Simulation summary

Formula, Space group, System, Functional, Remark, Result
α-quartz SiO2, P3221, "P on Si's site next to a vacancy of O, net spin 0 μB at charge +3 and 1 μB at charge +2, in a metastable form at charge +3", DD-r2SCAN, the pair isn't bound at some charges; an unsure charge correction, (3+/2+) triple donor level above the valence band 1.81 eV; (3+/2+) triple donor level below the conduction band 8.77 eV
tetragonal ordered Ge0.25Si0.75, P-4m2, "Pt atom occupying a Si lattice site, chemically ordered alloy, 1c position with a first shell of 4 Si at a mean radius of 2.36 Å", DD-RSH-CAM, "spin-orbit coupling matters here, and is left out; less sure for a partly filled d or f shell; this method missed its lab check", (+/0) donor level above the valence band 0.22 eV; (+/0) donor level below the conduction band 0.68 eV; (0/−) acceptor level above the valence band 0.69 eV; (0/−) acceptor level below the conduction band 0.21 eV
h-BN, -, Cl atom occupying a N lattice site, HSE06 hybrid DFT, a charge may not be stable; the host's gap may be too narrow, (2+/+) double donor level above the valence band 2.12 eV; (2+/+) double donor level below the conduction band 3.40 eV; (+/0) donor level above the valence band 2.19 eV; (+/0) donor level below the conduction band 3.32 eV
N on O's site in amorphous In-Ga oxide (In:Ga = 3:1), -, mean over sites, HSE06 hybrid DFT, "a learned potential made the glass; not checked against measurements, and a related check on crystals missed", (+/−) transition level above the valence band 1.81 eV